Calculated properties

Crystal & Symmetry & System & Method & Remark & Result \\
\hline
reaction Ir(EtCp)(chd)* + O* → Ir(cyclo[CH2CHCHCHCHCH])(EtCp)* + OH* on Ir(100) & - & chd: 1,3-cyclohexadiene & RPBE//rev-vdW-DF2 & an adsorbed state has a lower form, perhaps behind a barrier; a lower path, on which other bonds change too, may exist & activation barrier from the separately adsorbed reactants 1.55 eV \\
As at the bcc Mo Σ5 (210)[001] symmetric tilt GB & - & 1 solute atom per 0.89 nm² & RPBE & only its sign in r2SCAN was checked against measurements & Rice-Wang change in the work of separation per solute atom (negative if embrittling) (solute at its most stable site on either fracture surface) -1.77 eV \\
α-Al2O3 & R-3c & La on Al's site next to interstitial H, in its lowest form at each charge & DFT-r2SCAN & not checked against measurements & lowest principal value of the elastic dipole (positive if it expands the crystal) (charge +1, Fermi level at the valence band top) 29.6 eV; middle principal value of the elastic dipole (positive if it expands the crystal) (charge +1, Fermi level at the valence band top) 34.7 eV; highest principal value of the elastic dipole (positive if it expands the crystal) (charge +1, Fermi level at the valence band top) 38.2 eV \\
the reaction AlH3Cl* → AlH2Cl* + H* on Al-terminated Ni2Al3(10-11) & - & - & harmonic transition-state theory on rev-vdW-DF2 & this method missed its lab check on barriers & log10 of the forward rate constant in s⁻¹ (200 °C) 10.0; log10 of the forward rate constant in s⁻¹ (300 °C) 10.7; log10 of the forward rate constant in s⁻¹ (400 °C) 11.1; log10 of the backward rate constant in s⁻¹ (300 °C, per site at unit coverages) 8.9 \\
isolated slab with 8 metal-atom layers built from bulk P21/c HfO2 in the (-101) orientation & - & surface loading of 3 HCl for every 35 Å² of each face & one-shot HSE06 on r2SCAN+rVV10 orbitals and geometries & not checked against measurements; some molecules are loosely bound and turn easily; sensitive to the arrangement of H; the k-mesh can miss a band edge & electron affinity (from the bulk band edge, mean of both faces) 3.77 eV \\
reaction Mo((CH3)3CN)2(N(CH3)2)2* + H* → Mo((CH3)3CN)2(N(CH3)2)* + HN(CH3)2* on Si-terminated tetragonal MoSi2(112) precovered with 4.8 H per nm² & - & 1.65 nm² of surface per periodic cell & RPBE//rev-vdW-DF2 & the surface itself rearranges & activation barrier from the separately adsorbed reactants 0.94 eV \\
zinc-blende GaP & F-43m & Ca on Ga's site & DD-RSH-CAM & this method missed its lab check & highest stable charge 1 e; lowest stable charge -1 e \\
Ta3N5 & Cmcm & substitutional manganese impurity at the tantalum site, site 8f (6 × N, mean bond length 2.09 Å) & DFT-HSE06 & a lower state may be missing; this method missed its lab check on levels & zero phonon line (hole capture at charge -2) 1.38 eV; relaxation energy (hole capture at charge -2) 0.66 eV; mean phonon energy (hole capture at charge -2) 60 meV; lower bound on the Huang Rhys factor (hole capture at charge -2) 10.9; classical barrier to nonradiative capture (hole capture at charge -2) 0.20 eV; emission peak if radiative (hole capture at charge -2) 0.73 eV \\
wurtzite GaN & P63mc & P on N's site next to interstitial N, charge 0, spin 1/2, about Cs symmetry, nucleus: Ga with 4 N at 1.93 to 1.96 Å, 5.07 Å from the atom with the most spin, mean of 2 alike & DFT-HSE06 & - & quadrupole coupling eQVzz/h of ⁶⁹Ga -5.66 MHz; field-gradient asymmetry η 0.58; net spin on the atom (in its Voronoi cell) 0.004 electrons; net s spin on the atom (in its PAW sphere) 0.001 electrons; net p spin on the atom (in its PAW sphere) 0.003 electrons \\
Si2CN4 & Aea2 & substitutional sodium impurity at the silicon site & G0W0@r2SCAN + r2SCAN relaxation energies & the host's gap may be too narrow; not converged with the cell's size; not checked against measurements & transition level above valence band (0/-1) 2.17 eV; transition level above valence band (-1/-2) 3.58 eV \\
amorphous In-Zn oxide (In:Zn = 1:5) & - & hydroxyl's O at interstitial H (charge +1) & LAK with a full core hole on r2SCAN geometries & such values missed their lab check; a learned potential made the glass; some sites include a lasting rearrangement of the glass & shift of the onset of the O K-edge absorption (relative to the same atom without the defect, mean over 27 sites) 1.67 eV; shift of the onset of the O K-edge absorption (relative to the same atom without the defect, lowest of 27 sites) 0.63 eV; shift of the onset of the O K-edge absorption (relative to the same atom without the defect, highest of 27 sites) 2.28 eV; scatter (1σ) of the shift of the onset of the O K-edge absorption (over 27 sites) 0.41 eV; shift of the onset of the O K-edge absorption (relative to the same atom without the defect, mean over the 6 sites where it's bonded to 1 In and 2 Zn) 1.91 eV; shift of the onset of the O K-edge absorption (relative to the same atom without the defect, mean over the 19 sites where it's bonded to 3 Zn) 1.60 eV \\
Mn_3 cluster on W(110) with a 1/2 ML (2×1) O overlayer in threefold hollows & - & lowest energy found, reactions with the surface allowed & DFT-PBEsol & the same calculation in r2SCAN+rVV10 missed its lab check; it reacts with the surface, and a lower structure may well be missing & binding energy per atom against isolated adatoms (positive if bound) 0.65 eV; binding energy per atom against free atoms (positive if bound) 3.77 eV \\
strontium and silicon co-doped zinc blende AlN, 12.5 at.% Sr and 12.5 at.% Si on the cation sublattice & - & fully relaxed, single Al36Sr6Si6N48 SQS & r2SCAN+rVV10 & - & mean Bader charge of Al 2.48 e; mean Bader charge of Si 3.11 e; mean Bader charge of Sr 1.41 e; mean Bader charge of N -2.43 e \\
cubic Y2O3 & Ia-3 & N on O's site next to a vacancy of Y, charge -1, spin 1/2, on the Y site with 6 O at a mean 2.28 Å, about C1 symmetry, nucleus: O with 1 N at 1.38 Å and 2 Y at 2.37 to 2.44 Å, 1.38 Å from the atom with the most spin & DD-PBE0 on HSE06 geometries & this charge is never the stable one & isotropic ¹⁷O hyperfine coupling a -24.8 MHz; axial ¹⁷O hyperfine coupling b (A∥ = a + 2b) -36.9 MHz; quadrupole coupling eQVzz/h of ¹⁷O -11.6 MHz; net spin on the atom (in its Voronoi cell) 0.203 electrons \\
InGaZnO4 & P2/m & W on In's site next to a vacancy of Zn, with its cations ordered, on the In site with 6 O neighbours at a mean 2.19 Å, net spin 0 μB at charge +1 and 1 μB at charge 0 & DD-r2SCAN & such values missed their lab check & relaxation energy (charge +1, from the geometry of charge 0) 0.96 eV; Huang Rhys factor (charge +1, from the geometry of charge 0) 25; effective phonon energy (charge +1, along the +1/0 configuration coordinate) 33 meV; relaxation energy (charge 0, from the geometry of charge +1) 0.98 eV; Huang Rhys factor (charge 0, from the geometry of charge +1) 26; effective phonon energy (charge 0, along the +1/0 configuration coordinate) 32 meV \\
Si(111) with every atop Si site capped by one H atom & - & ordered monolayer of the alkene C8H3F5 (Si-H* + R-CH=CH2 → Si-CH2CH2R*, R = pentafluorophenyl), surface density 2.61 molecules per nm², 1 in each cell & rev-vdW-DF2 & this kind of calculation missed its lab check; such changes were mostly too negative & change in work function on coating (the step in the vacuum level, with no band bending) 0.86 eV \\
CdF2(111) & - & reaction Cd(acac)2* → Cd vacancy + Cd(acac)2(g) at a top Cd atom (originally bonded to 7 F), 1.50 nm² cell & ωB97M-V//r2SCAN+rVV10 & not checked against measurements & desorption energy of the etch product 3.81 eV \\
wet chemical oxidation of the Si-Si bond of SiH(OH)2-SiH3 (Si cluster model) with aqueous H2SO5 & - & one-step oxidation by 1 molar preassociated etchant with 3 added explicit waters & LC-ωPBE-D3(BJ)/SMD//B3LYP-D4 & this method missed its lab check & Gibbs energy barrier at 25 °C (largest rise from the reactants or any minimum reached first) 82.0 kJ/mol; log10 of the Eyring rate per bond in s⁻¹ (25 °C, 1 mol/L of preassociated etchant) -1.6 \\
amorphous Ta2O5 with 4.7 OH per nm² & - & surface O atom (bonded to 2 Ta, and to Ti of the adsorbate; 2.9 Å below the adsorbate-free surface's top heavy atom) beside the adsorbed product of the step O-Ti(NMe2)3* + H2O → O-Ti(NMe2)2(OH)* + HNMe2 (earlier: Ti(NMe2)4 binds at O-H and loses NMe2 as HNMe2), coverage 0.79 per nm² & r2SCAN on r2SCAN+rVV10 geometries & one small patch, and a learned potential made the glass; the surface is metastable, as it has a lower form; the product may have lower forms & Bader charge of O (ground state) -1.25 e; Bader charge of O (with the core hole, counting its charge) -0.78 e \\
(100) TaP surface & I41md & NbAs-type structure, 16.6 Å slab, relaxed in the 1×1 cell, a cut that shares one atomic plane's atoms between the two sides, with Ta and P outermost on both sides, on one of the slab's two faces, for the P atom 1.30 Å below the outermost atom & DFT-r2SCAN & r2SCAN probably overstates the clean faces' magnetism; the clean faces are a reconstruction, which may need heat to form & outward displacement from the bulk site 0.17 Å; lateral displacement from the bulk site 0.29 Å; Bader charge -1.37 e; shortest P-Ta distance 2.592 Å \\
clean monoclinic ZrO2(-111) slab & - & surface Zr atom (bonded to 6 O, and to C of the adsorbate; 1.1 Å below the adsorbate-free surface's top heavy atom) beside intact adsorbed CO, adsorbed at a surface density of 0.75 × 10¹⁴ per cm² & r2SCAN+rVV10 & - & shortest bond length Zr-O 2.06 Å; longest bond length Zr-O 2.28 Å; bond length Zr-C (to the adsorbate) 2.56 Å \\
amorphous multicomponent oxide with In, Ga and Zn cations in a mole ratio of 1:1:4 & - & O atom (bonded to 1 In and 3 Zn at 1.97 to 2.14 Å), sample 6, generated by quenching, no defect introduced & r2SCAN with semicore states & such values missed their lab check; a learned potential made the glass & quadrupole coupling C_Q of ¹⁷O -2.10 MHz \\
4H-SiC & - & substitutional aluminum impurity at the silicon site neighboring a substitutional boron impurity at the silicon site, 4H polytype, charge 0, on the Si site with 4 C at 1.88 to 1.89 Å and the Si site with 4 C at 1.89 to 1.90 Å, atom: C with 1 B at 1.60 Å, 2 Si at 1.88 Å and 1 Al at 2.05 Å, 1.6 Å from the defect & HSE06 ΔSCF on r2SCAN geometries & such values missed their lab check & core-level C 1s binding-energy shift (relative to the same site in the perfect crystal) -0.40 eV; core-level C 1s binding-energy shift (relative to the mean over C's sites in the perfect crystal) -0.43 eV \\
otherwise H-covered Ge(110) & - & reaction GeH3* + H* → GeH2* + H2(g) (elimination from an adsorbed fragment; the group's H leaves with the other site's H) at two bonded surface atoms (Ge-GeH3 and Ge-H), 1.36 nm² cell & rev-vdW-DF2//r2SCAN+rVV10 & not checked against measurements; other bonds change too & reverse barrier (from the adsorbed products) 0.54 eV \\
Si vacancy with added 2 H near the interface of SiO2 on the polar faces of 4H-SiC & - & 0.7 Å inside 4H-SiC from interface 1, SiO2/4H-SiC on the (0001) Si face & DFT-HSE06 & one site in one model & net spin moment (charge state -1) 1 μB; largest Hirshfeld spin of one atom, on C (charge state -1) 0.59 μB \\
reaction Hf(NH3)Cp2* → Hf(NH3)(Cp)* + (Cp)* on Hf/N-terminated HfN(100) & - & - & harmonic transition-state theory on RPBE//rev-vdW-DF2 & the barrier may be far too high, as the path may not begin at the reactant's lowest pose & log10 of the forward rate constant in s⁻¹ (200 °C) 11.0; log10 of the forward rate constant in s⁻¹ (300 °C) 11.7; log10 of the forward rate constant in s⁻¹ (400 °C) 12.2; log10 of the backward rate constant in s⁻¹ (300 °C, per site at unit coverages) 6.3 \\
gas-phase ion-pair formation e⁻ + InCl3(NHMe2) → InCl2(NHMe2)⁺ + Cl⁻ + e⁻ & - & - & CCSD(T)//ωB97X-D3(BJ) & not checked against measurements & thermochemical threshold energy at 0 K 7.32 eV \\
(Ca, Ti) co-doped layered hexagonal GaN with 8.33% Ca and 8.33% Ti on the cation sites, layers held flat & - & pinned to the wurtzite polymorph's (0001) surface mesh, biaxial in-plane strain of -2%, cation disorder from a single Ga40Ca4Ti4N48 SQS & DFT (LDA) & not checked against measurements & energy relative to the wurtzite film 561.6 meV per formula unit \\
amorphous Ga-Zn oxide (Ga:Zn = 1:2) & - & Zn atom (bonded to 4 O; 3.54 Å from the defect) at an O vacancy (charge +2; the missing O was bonded to 1 Ga and 3 Zn; nearest metals Ga at 1.8 Å, Zn at 2.2 Å, Zn at 2.3 Å, Zn at 2.3 Å and Zn at 3.1 Å) & DFT-r2SCAN & such values missed their lab check; a learned potential made the glass & quadrupole coupling C_Q of ⁶⁷Zn -27.8 MHz; field-gradient asymmetry η 0.51 \\
SiH3CH3* dissociation to SiH2CH3* and H* on the Co/Si-terminated CoSi(100) surface with 13.7 preadsorbed Si atoms per nm² & - & 1.17 nm² of surface per periodic cell & harmonic transition-state theory on rev-vdW-DF2 & this method missed its lab check on clean surfaces' barriers & log10 of the forward rate constant in s⁻¹ (200 °C) 5.7; log10 of the forward rate constant in s⁻¹ (300 °C) 6.7; log10 of the forward rate constant in s⁻¹ (400 °C) 7.4; log10 of the backward rate constant in s⁻¹ (300 °C, per site at unit coverages) -0.9; log10 of the reaction probability per collision from the gas (300 °C) -5.2 \\
a-SiO_x with x = 1.75 (simulation cell: Si40O70) & - & reaction Si-Si + NH3 → Si-NH2 + H-Si of one molecule with one Si-Si bond, 3 typical bonds, averaged & rev-vdW-DF2 on r2SCAN+rVV10 geometries & the same calculation in r2SCAN+rVV10 missed its lab check on reaction energies; the glass is a bond-switching model; many such bonds gave no path & reaction energy (from the free gas and the empty glass, negative if favourable) 0.39 eV \\
ScAl & Pm-3m & free-standing [110] nanowire (d = 0.45 nm), modeled as a periodic Al2Sc2 cell of 4 atoms & PBEsol on rescaled r2SCAN geometries & this method missed its lab check on elements' work functions; counted from a Fermi level inside its gap & work function 3.42 eV \\